A (010)-oriented surface of orthorhombic zinc silicate (Zn2SiO4) (Pbam, orthorhombic) (14.0 Å film) was studied in r²SCAN+D3(BJ), where its valence band maximum below the vacuum level equals 5.77 eV.
Ag incorporated on the Pt sublattice (site 3 of 3) in tetragonal Pt8In2As (P4/mmm, tetragonal) (12.5% Ag) was studied in r²SCAN, where its DOS near EF (about ±0.4 eV) equals 0.275 states/eV per atom.